When Bi₃Te₂Se in P3̄m1 is calculated with r2SCAN+rVV10, the states at the Fermi level is 0.019 per eV per atom.

When UNiAs₂ in P4/nmm is calculated with r2SCAN, the states at the Fermi level is 0.58 per eV per atom.

When ZrPd₅Zn₄ in P4/mmm is calculated with r2SCAN, the states at the Fermi level is 0.37 per eV per atom.

We ran r2SCAN on Y₂Fe₁₇N₃ in P6₃/mmc and found that its states at the Fermi level is 0.41 per eV per atom.

We ran r2SCAN on Ba₂Au₂In in C2/c and found that its states at the Fermi level is 0.62 per eV per atom.

When FeCo₆Ge in P6̄m2 is calculated with r2SCAN, the states at the Fermi level is 1.02 per eV per atom.

When Sc₂NiGa₅ in I4/mmm is calculated with r2SCAN, the states at the Fermi level is 0.35 per eV per atom.

We ran r2SCAN on La₃Ta₂P₂N₄ in I4/mmm and found that its states at the Fermi level is 0.15 per eV per atom.

We ran r2SCAN on ScAg₈In₂ in C2/m and found that its states at the Fermi level is 0.35 per eV per atom.

When Ba₂NiPo₃O₁₂ in R3̄m is calculated with r2SCAN, the states at the Fermi level is 0.10 per eV per atom.

We ran r2SCAN on BaLa5Sn3 in P63/mcm and found that its states at the Fermi level is 0.70 per eV per atom.

When Ca₅Au₄ in P2₁/c is calculated with r2SCAN, the states at the Fermi level is 0.50 per eV per atom.